According to GGA-PBE, BaPbO3 (space group Imma) (-0.5% uniaxial strain along [100]) (remark: doubtful: the gap is so narrow that the bands may be inverted) has an average electron effective mass of 0.70 m_0. According to GGA-PBE, the sodium tantalum niobium oxide Na2TaNbO6 (space group Pmm2) (remark: doubtful) has an average electron effective mass of 0.43 m_0. According to SevenNet-l3i5 (machine-learned potential), the scandium lead niobium oxide ScPb2NbO6 (space group Pmm2) (-4.5% biaxial strain in the (010) plane) has an energy difference ΔE with respect to the unstrained lattice of 39.59 meV atom⁻¹ and a mean in-plane normal stress in the tension-positive convention of -10.86 GPa. According to HSE06@PBE, TlInSeTe (space group Ima2) has a computed minimum direct band gap of 0.734 eV. According to PBE+U, the manganese lead oxide Mn2Pb3O8 (space group C2) has a unit-cell parameter a of 9.430 Å, a length of lattice vector b of 6.407 Å, a c lattice constant of 7.580 Å and a conventional unit-cell parameter β of 114.0 degrees. At the AM05 level, the Pt-Ni compound PtNi3 (space group C2/m) (spins ferromagnetic) shows a cell volume per atom of 11.6 Å^3/atom. According to r²SCAN, Y2CH2 (space group I-4m2) has a cell volume per atom of 21.7 Å^3/atom. According to PET-OMat-S (machine-learned potential), Cu3AsS4 (space group Pmn21) (+0.5% biaxial strain in the (001) plane) has an energy difference ΔE with respect to the unstrained lattice of 0.450 meV atom⁻¹ and a mean in-plane normal stress in the tension-positive convention of 0.774 GPa. At the PET-OMAD-S (machine-learned potential) level, the tungsten nitride W4N3 (space group I4/mmm) (at 2 GPa) shows a cell volume per atom of 10.8 Å^3/atom. At the GGA-PBEsol level, CsCdF2I (space group Pmmm) (+1% biaxial strain in the (001) plane) shows an average electron effective mass of 0.35 m_0. According to GGA-PBEsol, Zr2CSi (space group R-3m) (remark: without LO-TO splitting) has a highest optical phonon frequency at Γ of 563 cm-1. At the WC level, the strontium manganese oxide Sr2Mn2O5 (space group Pbam) (no spin) (remark: doubtful: it includes the strain energy of another functional's geometry) shows an energy relative to the FM-initialized state of 1026 meV per Mn atom.